{"compound": "dissociation of adsorbed HCHO into adsorbed HCO and H on the Ir(111) surface precovered with 1.9 MeCp ligands per nm²", "system": "surface cell area 1.61 nm²", "method": "optB88-vdW//rev-vdW-DF2", "remark": "the same calculation in rev-vdW-DF2 missed its lab check on clean surfaces' barriers; the saddle is mainly another motion than the bond's breaking", "forward activation barrier from the adsorbed reactant [eV]": 0.19, "reverse barrier height, Eb,rev, from products at infinite separation on the surface [eV]": 0.71}
{"compound": "the reaction Al(CH3)2Cl2* → Al(CH3)Cl2* + CH3* on Al-terminated Al3Ta(110)", "method": "RPBE//rev-vdW-DF2", "remark": "a lower path, on which other bonds change too, may exist", "forward activation barrier from the adsorbed reactant [eV]": 1.01}
{"compound": "CHNH2(ads) → CHNH(ads) + H(ads) on the Mo(321) surface", "method": "r²SCAN+rVV10//rev-vdW-DF2", "remark": "the same calculation in rev-vdW-DF2 missed its lab check", "forward activation barrier from the adsorbed reactant [eV]": 0.79}
{"compound": "reaction Rh(MeCp)(chd)* → Rh(cyclo[C(CH2)CHCHCHCH])(chd)* + H* on Rh(211)", "system": "chd: 1,3-cyclohexadiene", "method": "optB88-vdW//rev-vdW-DF2", "remark": "the same calculation in rev-vdW-DF2 missed its lab check", "forward activation barrier from the adsorbed reactant [eV]": 0.55, "transition-state energy referenced to the vapour-phase reactant [eV]": -2.52}
{"compound": "reaction Al(Me-amd)(CH3)2* → Al(CH3)2* + Me-amd* on Ru(0001)", "system": "Me-amd: N,N'-dimethylacetamidinate", "method": "optB88-vdW//rev-vdW-DF2", "remark": "the same calculation in rev-vdW-DF2 missed its lab check; a bond is so stretched that an adsorbate may be little more than its pieces", "forward activation barrier from the adsorbed reactant [eV]": 0.29}
{"compound": "the reaction CH3C(C)CH2* → CH3C(C)CH* + H* on Al/Co-terminated CoAl(110)", "method": "rev-vdW-DF2", "remark": "this method missed its lab check", "forward activation barrier from the adsorbed reactant [eV]": 0.80}
{"compound": "bond cleavage in CH2NCH2* yielding CH2NCH* and H* on the Mo/N-terminated (001) facet of β-phase Mo2N", "method": "optB88-vdW//rev-vdW-DF2", "remark": "the same calculation in rev-vdW-DF2 missed its lab check; the program warned about an electronic state", "forward activation barrier from the adsorbed reactant [eV]": 0.47}
{"compound": "the reaction HCl* → Cl* + H* on Si-terminated NbSi2(10-12)", "method": "r²SCAN+rVV10//rev-vdW-DF2", "remark": "the same calculation in rev-vdW-DF2 missed its lab check; the saddle has no imaginary mode on a rigid slab; the saddle is mainly another motion than the bond's breaking", "forward activation barrier from the adsorbed reactant [eV]": 0.02, "transition-state energy referenced to the vapour-phase reactant [eV]": -0.21}
{"compound": "the reaction CH3C(N)NCO* → CH3CN* + NCO* on Cu(111)", "method": "rev-vdW-DF2", "remark": "this method missed its lab check", "forward activation barrier from the adsorbed reactant [eV]": 0.58}
{"compound": "reaction CH3NCC(CH2)O* → CH3NC* + CH2CO* on Ni-terminated δ-Ni2Si(100) (axes b < a < c)", "method": "RPBE//rev-vdW-DF2", "forward activation barrier from the adsorbed reactant [eV]": 0.51}
{"compound": "bond-breaking step that turns adsorbed AlFI3 into adsorbed AlFI2 plus iodine adatom on Al/Ir-terminated IrAl(110)", "method": "optB88-vdW//rev-vdW-DF2", "remark": "the same calculation in rev-vdW-DF2 missed its lab check; a bond is so stretched that an adsorbate may be little more than its pieces; the saddle has no imaginary mode on a rigid slab; the barrier may be too low, as DFT didn't follow the whole path", "forward activation barrier from the adsorbed reactant [eV]": 0.02}
{"compound": "cyclo[CH(SiI2)CHCHCHCH](ads) → C5H5(ads) + SiI2(ads) over Ni/Si-terminated NiSi (111)", "method": "RPBE//rev-vdW-DF2", "forward activation barrier from the adsorbed reactant [eV]": 0.54}
{"compound": "the reaction PtF6* → PtF5* + F* on Si-terminated PtSi(011) (axes b < a < c)", "method": "optB88-vdW//rev-vdW-DF2", "remark": "the same calculation in rev-vdW-DF2 missed its lab check; it probably has a faster way to split; further bonds break past the saddle", "forward activation barrier from the adsorbed reactant [eV]": 0.01, "transition-state energy referenced to the vapour-phase reactant [eV]": -6.61}
{"compound": "SiClF3(a) → SiClF2(a) + F(a) on the Si-terminated (112) face of the tetragonal polymorph of MoSi2", "method": "r²SCAN+rVV10//rev-vdW-DF2", "remark": "the same calculation in rev-vdW-DF2 missed its lab check; only an estimate, as no saddle converged", "forward activation barrier from the adsorbed reactant [eV]": 0.87, "transition-state energy referenced to the vapour-phase reactant [eV]": 0.56}
{"compound": "reaction Ti(N(CH3)2)2(NH3)Cl* → Ti(N(CH3)2)2(HCl)(NH2)* on N/Ti-terminated TiN(100)", "method": "optB88-vdW//rev-vdW-DF2", "remark": "the same calculation in rev-vdW-DF2 missed its lab check", "forward activation barrier from the adsorbed reactant [eV]": 1.67}
{"compound": "cyclo[CH(SiH2)CHCHCHCH]* → cyclo[CH(SiH)CHCHCHCH]* + H* on Ru/Si-terminated CsCl-type RuSi(110)", "method": "RPBE//rev-vdW-DF2", "forward activation barrier from the adsorbed reactant [eV]": 0.53}
{"compound": "Ta(CH3)3* → Ta(CH3)2* + CH3* on Si-terminated TaSi2(10-12)", "method": "r²SCAN+rVV10//rev-vdW-DF2", "remark": "the same calculation in rev-vdW-DF2 missed its lab check; the surface itself rearranges", "forward activation barrier from the adsorbed reactant [eV]": 0.55}
{"compound": "surface reaction cyclo[CH2CH2CHCHCH](ads) → CpH(ads) + H(ads) on Al/Rh-terminated RhAl(110)", "method": "rev-vdW-DF2", "remark": "this method missed its lab check", "forward activation barrier from the adsorbed reactant [eV]": 0.74}